Simulation summary

Within B3LYP-D4/C-PCM with 12 explicit outer waters, [Hg(C3H4N2)(OH)(H2O)2]+ (solvent: water) (seesaw, singlet, ligand bound by 1 ring N, protonated at ring N; ligand, in any protonation state: imidazole) is found to have a mean bond length from Hg to the ligand's ring N of 2.064 Å, a mean bond length from Hg to hydroxide of 2.024 Å, a mean bond length from Hg to water of 2.752 Å, a number of hydrogen bonds donated to the outer waters of 6 and a number of hydrogen bonds accepted from the outer waters of 4.